First-principles data

WNb4CN4 (R3m) was studied in GGA-PBE, where its mass density equals 9.556 g/cm³, its average nearest-neighbor distance equals 2.180 Å, its a equals 3.140 Å, its c-axis lattice parameter equals 38.06 Å and its mean distance between the tungsten site and the 6 closest atoms equals 2.172 Å.
CuPt-ordered In0.5Ga0.5Sb (R3m) was studied in GGA-PBEsol, where its mass density equals 5.624 g/cm³ and its average nearest-neighbor distance equals 2.694 Å.
Within GGA-PBEsol, PbSrZr2O6 (R3m) is found to have a mass density of 6.626 g/cm³, an average nearest-neighbor distance of 2.132 Å, an a of 5.850 Å, a c-axis lattice parameter of 14.54 Å and a mean distance between the strontium site and the 3 closest atoms of 2.606 Å.
ZnLaSbS (P4/nmm) was studied in GGA-PBE, where its mass density equals 5.789 g/cm³, its average nearest-neighbor distance equals 2.809 Å, its a equals 4.645 Å, its c-axis lattice parameter equals 9.521 Å and its mean distance between the sulfur site and the 4 closest atoms equals 2.804 Å.
ordered Ba0.5Sr0.5Hf0.5Zr0.5O3 (Pmmm) was studied in GGA-PBE, where its mass density equals 6.697 g/cm³, its average nearest-neighbor distance equals 2.258 Å, its a equals 4.182 Å, its lattice constant b equals 5.916 Å, its c-axis lattice parameter equals 5.919 Å and its mean distance between the zirconium site and the 5 closest atoms equals 2.098 Å.
NbNa3O8 (I-42m) was studied in GGA-PBEsol, where its mass density equals 3.257 g/cm³, its average nearest-neighbor distance equals 1.753 Å, its a equals 6.174 Å and its first-shell ⟨d⟩ at the Na site equals 2.695 Å.
Within r²SCAN, NaI (Fm-3m) is found to have a mass density of 3.710 g/cm³, an average nearest-neighbor distance of 3.225 Å, an a of 6.450 Å and a mean distance between the iodine site and the 6 closest atoms of 3.225 Å. In experiments on NaI (Fm-3m), the density is 3.67 g/cm³ and a = 6.47 Å.
Within GGA-PBE, SnHf3O8 (P-4m2) is found to have a mass density of 9.360 g/cm³, an average nearest-neighbor distance of 2.059 Å, an a of 3.603 Å, a c-axis lattice parameter of 10.69 Å and a mean distance between the tin site and the 4 closest atoms of 2.068 Å.
BiMn2Br (R3m) was studied in rev-vdW-DF2, where its mass density equals 7.365 g/cm³, its average nearest-neighbor distance equals 2.544 Å, its a equals 3.671 Å, its c-axis lattice parameter equals 23.11 Å and its mean distance between the bismuth site and the 3 closest atoms equals 2.778 Å.
CsCl-type LiAg (Pm-3m) (-1% uniaxial strain along [110]) was studied in GGA-PBEsol, where its mass density equals 6.360 g/cm³, its average nearest-neighbor distance equals 2.685 Å, its smallest first-neighbour distance of silver equals 2.685 Å, its first-shell Ag bond distance (max.) equals 2.696 Å and its average strain perpendicular to the loading direction equals 0.366 %. When unstrained LiAg (CsCl type, Pm-3m) is measured, the density is 5.99 g/cm³.
Within PBE+D3(BJ), LiH2N (P4_2/ncm) is found to have a mass density of 1.369 g/cm³, an average nearest-neighbor distance of 1.291 Å, an a of 3.564 Å, a c-axis lattice parameter of 8.768 Å and a shortest interatomic distance involving Li of 2.069 Å. As measured, LiH2N (phase not stated) has a density of 1.178 g/cm³ (tetragonal).
InHgO2 (R-3m) was studied in GGA-PBEsol, where its mass density equals 9.105 g/cm³, its average nearest-neighbor distance equals 2.215 Å, its a equals 3.287 Å, its c-axis lattice parameter equals 20.32 Å and its mean distance between the mercury site and the 2 closest atoms equals 2.298 Å.
SbBN2 (P3m1) was studied in rev-vdW-DF2, where its mass density equals 5.115 g/cm³, its average nearest-neighbor distance equals 1.818 Å, its a equals 2.872 Å and its c-axis lattice parameter equals 21.89 Å.
Within DFT-LDA, Zn2MgS3 (Cm) (Cm configuration) is found to have a mass density of 3.528 g/cm³, an average nearest-neighbor distance of 2.315 Å, an a of 6.611 Å, a lattice constant b of 11.46 Å, a c-axis lattice parameter of 6.622 Å and an interaxial angle β in the conventional cell of 109.4 deg.
Within GGA-PBEsol, Ti3SiO8 (R-3) is found to have a mass density of 4.659 g/cm³, an average nearest-neighbor distance of 1.850 Å, an a of 6.619 Å, a c-axis lattice parameter of 8.445 Å and a mean distance between the titanium site and the 6 closest atoms of 1.988 Å.
ordered AgSbSe1.75S0.25 (R3m) was studied in GGA-PBEsol, where its mass density equals 6.938 g/cm³, its average nearest-neighbor distance equals 2.780 Å, its a equals 8.103 Å, its c-axis lattice parameter equals 18.98 Å and its mean distance between the antimony site and the 6 closest atoms equals 2.866 Å.